Computed values

[r2SCAN, against HSE06's band edges] La₃Al₅O₁₂ garnet, Sᵢ center: donor ionization energy ΔE_D from the conduction band edge = 2.89 eV, defect acceptor level above the valence band edge = 3.63 eV, ionisation energy of the defect's deepest level with respect to the closer band edge = 2.32 eV
[r2SCAN, against HSE06's band edges] monoclinic ZrO₂, Ag_Zr center: donor ionization energy ΔE_D from the conduction band edge = 4.23 eV, defect acceptor level above the valence band edge = 1.10 eV, ionisation energy of the defect's deepest level with respect to the closer band edge = 2.27 eV
[a hydrogen-like model (on r2SCAN's band mass)] Pd1 Si64 in No. 215, Agᵢ center (remark: a hydrogen-like estimate): donor ionization energy ΔE_D from the conduction band edge = 0.04 eV, ionisation energy of the defect's deepest level with respect to the closer band edge = 0.04 eV
[r2SCAN, against HSE06's band edges] Cd1 Ge2 P4 Zn1 in No. 82, Sb_Ge center: donor ionization energy ΔE_D from the conduction band edge = 0.52 eV, defect acceptor level above the valence band edge = 1.64 eV, ionisation energy of the defect's deepest level with respect to the closer band edge = 0.52 eV